Simulation summary

1. Al(NMe2)3 adsorbed on amorphous HfO2 with 6.7 OH per nm², undissociated, 0.84 molecules/nm²: r2SCAN+rVV10 (remark: one small patch, and a learned potential made the glass; at best metastable, as a reacted form is lower in r2SCAN+rVV10) shortest N(adsorbate)-Hf(surface) bond length 2.45 Å, shortest Al(adsorbate)-O(surface) bond length 1.82 Å, minimum H-bond length, surface O-H···N (H···acceptor distance) 1.54 Å, largest change in aluminum-nitrogen bond length on adsorption 0.133 Å, largest change in carbon-nitrogen bond length on adsorption 0.040 Å, largest change in carbon-hydrogen bond length on adsorption -0.012 Å